According to r²SCAN, Ca<sub>2</sub>C (C2/m, No. 12) (nonmagnetic calculation) has a formation energy of -0.09 eV per atom.
According to HSE06, MgDy<sub>2</sub>S<sub>4</sub> (Cmc2<sub>1</sub>, No. 36) (remark: 4f levels left out) has a theoretical minimum vertical gap between the valence and conduction bands of 2.63 eV.
At the optB86b-vdW level, AuSe2 (P2/c) shows a density ρ of 8.81 g/cm^3, an energy relative to the most stable decomposition products of 1 meV per atom and a D(E<sub>F</sub>) of 0.18 per eV per atom.
According to r²SCAN, Ru<sub>10</sub>Sr<sub>11</sub>O<sub>33</sub> (P-1, No. 2) has a bulk modulus K of 161 GPa.
According to r²SCAN+rVV10, ZrO<sub>4</sub>C (Pnma, No. 62) has a cell volume per atom of 13.1 Å³ per atom.
According to r²SCAN, AgLi<sub>2</sub>O<sub>2</sub> (Immm, No. 71) has a formation energy of -1.29 eV per atom.
According to r²SCAN+rVV10, Sc<sub>2</sub>S<sub>5</sub> (Cc, No. 9) has a cell volume per atom of 21.4 Å³ per atom.
At the r²SCANh level, WZr<sub>3</sub>N<sub>6</sub> (Ia-3, No. 206) shows a formation energy of -1.39 eV per atom.